Calculated properties

crystal; space group; system; method; result
LN-type ZnSnO₃; -; Na_Sn, 12.5% Na-doped; DFT (LDA); "net spin moment of the cell 3 μB; largest spin moment on one atom 0.191 μB"
Sr₃Mg₂Al₄ intermetallic; C2/m; (110) slab, film 8.8 angstroms in thickness; DFT-HSE06; work function 3.02 eV
tantalum vanadium germanide TaVGe; Pnma; -; r2SCAN+D3(BJ)-ATM; volume 15.0 Å³/atom
Pd₄AuSn intermetallic; C2/m; (110) slab, film 7.1 angstroms in thickness; DFT-HSE06; work function 4.75 eV